First-principles data

Q: What does r²SCAN give for AlCuMg2Se4 (space group I-42m, #121)?
A: The elastic Debye temperature is 275.9 K.

Q: What does PBEsol give for Bi2N2OSTh4 (space group C222, #21)?
A: The formation energy is -1.7 eV per atom.